DFT results

With rev-vdW-DF2, we obtain for SiHI$_{2}$ on Ni/Si-terminated NiSi(111) with preadsorbed acac (1.9 nm⁻²) (1.54 nm² cell, acac: acetylacetonate) a net Bader charge of the adsorbate of -0.22 e, a Δφ on adsorption of 0.28 eV and an ω$_{max}$ of the adsorbate (harmonic) of 2139 cm^-1.
Calculations on SiMe3(NMe2) adsorbed on fluorinated wurtzite ZnO(0001), with 5.6 bridging F per nm² (non-dissociative adsorption, θ = 0.92 nm⁻²) with r2SCAN+rVV10 (remark: the slab has an unscreened polarization field; a bond of the surface opens) yield a net Bader charge of the adsorbate of 0.19 e and a ΔE$_{vac}$ on adsorption of -0.93 eV.
With rev-vdW-DF2, we obtain for HCOO adsorbed on Ir(211) precovered with 1.6 acac per nm² (1.82 nm² cell, acac: acetylacetonate) (remark: the layer rearranges into a lower form than its reference; the search may have missed a lower arrangement of the layer) a net Bader charge of the adsorbate of -0.54 e, a Δφ on adsorption of -0.10 eV and an ω$_{max}$ of the adsorbate (harmonic) of 2959 cm^-1.
With rev-vdW-DF2, we obtain for MoI$_{4}$ on Al/Mo(110) at an Al precoverage of 14.3 atoms/nm² (1.12 nm² of surface per periodic cell) a net Bader charge of the adsorbate of -2.63 e, a Δφ on adsorption of -0.06 eV and an ω$_{max}$ of the adsorbate (harmonic) of 205 cm^-1.
Calculations on H$_{2}$O$_{2}$* on Rh(111) at an EtCp precoverage of 1.9 nm⁻² (1.57 nm² of surface per periodic cell) with rev-vdW-DF2 yield a net Bader charge of the adsorbate of -0.11 e, a Δφ on adsorption of 0.18 eV and an ω$_{max}$ of the adsorbate (harmonic) of 3336 cm^-1.
Calculations on CoCp2 adsorbed on bare rutile TiO2(110) (non-dissociative adsorption, θ = 0.87 nm⁻²) with r2SCAN+rVV10 (remark: the gap nearly closes, so it's sensitive to the cell and method) yield a net Bader charge of the adsorbate of 0.68 e, a ΔE$_{vac}$ on adsorption of -2.54 eV and an adsorbate spin magnetic moment from Hirshfeld partitioning (absolute value) of 0.23 μB.
With rev-vdW-DF2, we obtain for CH2CHCH2 adsorbed on Si-terminated MnP-type RhSi(011) (axes b < a < c) precovered with 6.3 Cl per nm² (1.58 nm² cell) a net Bader charge of the adsorbate of -0.42 e, a Δφ on adsorption of -0.32 eV and an ω$_{max}$ of the adsorbate (harmonic) of 3141 cm^-1.
With rev-vdW-DF2, we obtain for atomic H on Al–Rh-terminated RhAl(110) in the presence of 2.0 adsorbed Al(CH$_{3}$) per nm² (1.01 nm² of surface per periodic cell) a net Bader charge of the adsorbate of -0.31 e, a Δφ on adsorption of -0.05 eV and an ω$_{max}$ of the adsorbate (harmonic) of 1130 cm^-1.
Calculations on SiH$_{3}$Cl on N(CH$_{3}$)$_{2}$-covered, Si-terminated NbSi$_{2}$(10$\bar{1}$2) (N(CH$_{3}$)$_{2}$ coverage 3.9 nm⁻²) (1.53 nm² of surface per periodic cell) with rev-vdW-DF2 (remark: an adsorbed state may be short-lived) yield a net Bader charge of the adsorbate of -0.01 e, a Δφ on adsorption of 0.23 eV and an ω$_{max}$ of the adsorbate (harmonic) of 2198 cm^-1.
With rev-vdW-DF2, we obtain for Al(N(CH3)2)3I adsorbed on Al/Cu-terminated η2-CuAl(001) (axes b < c < a) a net Bader charge of the adsorbate of -1.11 e, an adsorption-induced work function change at a coverage of one adsorbate per 1.48 nm² of -0.34 eV and an ω$_{max}$ of the adsorbate (harmonic) of 3062 cm^-1.
Calculations on SiI adsorbed on the Si-terminated Mo$_{3}$Si(110) surface precovered with 17.7 Si atoms/nm² (1.35 nm² of surface per periodic cell) with rev-vdW-DF2 (remark: the surface itself rearranges; the search may have missed a lower arrangement of the layer) yield a net Bader charge of the adsorbate of -0.02 e, a Δφ on adsorption of 0.02 eV and an ω$_{max}$ of the adsorbate (harmonic) of 360 cm^-1.
Calculations on MgCp2 adsorbed on bare In0.5Ga0.5As(110) (non-dissociative adsorption, θ = 0.69 nm⁻²) with r2SCAN+rVV10 (remark: partly dissociated, with a bond stretched by over 18%; the alloy is an ordered stand-in) yield a net Bader charge of the adsorbate of 0.20 e and a ΔE$_{vac}$ on adsorption of -0.38 eV.
Calculations on O$_{3}$ on hydroxyl-covered α-Al$_{2}$O$_{3}$ (1$\bar{1}$02) with μ1-OH and bridging OH densities of 4.1 and 4.1 nm⁻², respectively (non-dissociative adsorption, θ = 0.82 nm⁻²) with r2SCAN+rVV10 yield a net Bader charge of the adsorbate of -0.28 e and a ΔE$_{vac}$ on adsorption of 0.03 eV.
With r2SCAN+rVV10, we obtain for CHF3 adsorbed on hydroxylated bixbyite In2O3(111), with 3.4 bridging OH per nm² (coverage 0.56 per nm², intact) a net Bader charge of the adsorbate of -0.04 e and a ΔE$_{vac}$ on adsorption of 0.30 eV.
With r2SCAN+rVV10, we obtain for HBr adsorbate on a GaAs(100)-(2×2) slab ending in As dimers that each hold one H atom (non-dissociative adsorption, θ = 0.78 nm⁻²) a net Bader charge of the adsorbate of -0.08 e and a ΔE$_{vac}$ on adsorption of 0.14 eV.
Calculations on Ru(Me-amd) adsorbed on Al/Ru-terminated RuAl(110) (Me-amd: N,N'-dimethylacetamidinate) with rev-vdW-DF2 yield a net Bader charge of the adsorbate of -0.27 e, an adsorption-induced work function change at a coverage of one adsorbate per 1.01 nm² of -1.20 eV and an ω$_{max}$ of the adsorbate (harmonic) of 3050 cm^-1.
With rev-vdW-DF2, we obtain for HCOO on Ru(10$\bar{1}$5) with 2.2 TMM nm⁻² preadsorbed (1.35 nm² cell, tmm: trimethylenemethane) (remark: the layer has a lower arrangement that the search missed; the search may have missed a lower arrangement of the layer) a net Bader charge of the adsorbate of -0.63 e and an ω$_{max}$ of the adsorbate (harmonic) of 2945 cm^-1.
With r2SCAN+rVV10, we obtain for hydroxylated bixbyite Y$_{2}$O$_{3}$(111) (3.1 bridging OH per nm²) with adsorbed AsH$_{3}$ (non-dissociative adsorption, θ = 0.52 nm⁻²) a net Bader charge of the adsorbate of -0.01 e and a ΔE$_{vac}$ on adsorption of -0.10 eV.
Calculations on N$_{2}$O adsorbed on an α-cristobalite SiO$_{2}$(101) slab carrying 4.9 F per nm² (non-dissociative adsorption, θ = 0.61 nm⁻²) with r2SCAN+rVV10 yield a net Bader charge of the adsorbate of 0.00 e and a ΔE$_{vac}$ on adsorption of -0.02 eV.
Calculations on CH3NH adsorbed on Al/Cu-terminated θ-CuAl2(101) with rev-vdW-DF2 yield a net Bader charge of the adsorbate of -0.69 e, an adsorption-induced work function change at a coverage of one adsorbate per 1.41 nm² of -0.34 eV and an ω$_{max}$ of the adsorbate (harmonic) of 3367 cm^-1.
With r2SCAN+rVV10, we obtain for MoCl$_{5}$ on clean Ni(111) (non-dissociative adsorption, θ = 1.20 nm⁻²) a net Bader charge of the adsorbate of -1.12 e, a ΔΦ of 0.91 eV and an adsorbate spin magnetic moment from Hirshfeld partitioning (absolute value) of 2.11 μB.
With r2SCAN+rVV10, we obtain for adsorbed SiH$_{2}$Cl$_{2}$ on graphite(0001) (non-dissociative adsorption, θ = 0.77 nm⁻²) a net Bader charge of the adsorbate of 0.00 e and a ΔΦ of -0.07 eV.
Calculations on Zr(NEtMe)4 adsorbed on bare Ti(0001) (non-dissociative adsorption, θ = 0.64 nm⁻²) with r2SCAN+rVV10 (remark: may include a change of the slab's magnetic state; the slab's magnetism is unchecked; the slab's magnetism is probably much exaggerated; at best metastable, as a reacted form is lower in r2SCAN+rVV10; some Bader basins are ill defined) yield a net Bader charge of the adsorbate of -1.46 e.
Calculations on AlI3 adsorbed on Al/Ir-terminated IrAl(110) precovered with 9.8 F per nm² (1.02 nm² cell) with rev-vdW-DF2 (remark: the surface itself rearranges; the layer rearranges into a higher form than its reference, and a lower one may exist; an adsorbate has partly split; it may split as it lands; a ligand has nearly left the adsorbed molecule; the layer has a lower arrangement that the search missed; the search may have missed a lower arrangement of the layer; may include a further rebuilding of the surface) yield a net Bader charge of the adsorbate of 1.56 e, a Δφ on adsorption of -0.40 eV and an ω$_{max}$ of the adsorbate (harmonic) of 394 cm^-1.
With rev-vdW-DF2, we obtain for SiH2Cl adsorbed on Si-terminated NiSi2(111) precovered with 1.7 PF3 per nm² (1.15 nm² cell) (remark: an adsorbed state may be short-lived) a net Bader charge of the adsorbate of -0.07 e, a Δφ on adsorption of 0.21 eV and an ω$_{max}$ of the adsorbate (harmonic) of 2137 cm^-1.
With r2SCAN+rVV10, we obtain for HNMe2 adsorbed on AlN(0001), with three F for every four top Al atoms (non-dissociative adsorption, θ = 1.00 nm⁻²) (remark: the slab has an unscreened polarization field; a bond of the surface opens) a net Bader charge of the adsorbate of 0.06 e and a ΔE$_{vac}$ on adsorption of 0.32 eV.
With rev-vdW-DF2, we obtain for CoCl$_{2}$* on Co/Si-terminated CoSi(100) precovered with 5.1 I*/nm² (1.17 nm² of surface per periodic cell) (remark: the layer rearranges into a higher form than its reference, and a lower one may exist; the search may have missed a lower arrangement of the layer) a net Bader charge of the adsorbate of -0.70 e, a Δφ on adsorption of 0.12 eV and an ω$_{max}$ of the adsorbate (harmonic) of 303 cm^-1.
With rev-vdW-DF2, we obtain for HfHCp(NH)Cl adsorbed on Hf/N-terminated HfN(100) a net Bader charge of the adsorbate of -1.05 e, an adsorption-induced work function change at a coverage of one adsorbate per 1.03 nm² of 0.37 eV and an ω$_{max}$ of the adsorbate (harmonic) of 3445 cm^-1.
Calculations on RuCp2 adsorbed on GaN(10-10), with one F on each top Ga and one H on each top N (coverage 1.01 per nm², intact) with r2SCAN+rVV10 (remark: the gap nearly closes, so it's sensitive to the cell and method) yield a net Bader charge of the adsorbate of 0.06 e and a ΔE$_{vac}$ on adsorption of -0.54 eV.
With rev-vdW-DF2, we obtain for CH$_{3}$CHCH on the mixed silicon/titanium-terminated Ti$_{5}$Si$_{3}$ (0001) surface (remark: the program warned about an electronic state; some starts fell apart, so it may be short-lived) a net Bader charge of the adsorbate of -1.24 e, an adsorption-induced work function change at a coverage of one adsorbate per 1.44 nm² of -0.35 eV and an ω$_{max}$ of the adsorbate (harmonic) of 3006 cm^-1.
Calculations on CH$_{2}$CH(CH$_{2}$)NC(CH$_{3}$)NC(CH$_{2}$)CH$_{2}$ on Al-terminated NiAl(100) with rev-vdW-DF2 yield a net Bader charge of the adsorbate of -3.20 e, an adsorption-induced work function change at a coverage of one adsorbate per 1.49 nm² of -0.73 eV and an ω$_{max}$ of the adsorbate (harmonic) of 3067 cm^-1.
Calculations on atomic I adsorbed on δ-Ni$_{2}$Si(100) (indexed with b < a < c, Ni termination) pre-dosed to 15.3 Si per nm² (1.05 nm² of surface per periodic cell) with rev-vdW-DF2 yield a net Bader charge of the adsorbate of -0.43 e, a Δφ on adsorption of 0.22 eV and an ω$_{max}$ of the adsorbate (harmonic) of 120 cm^-1.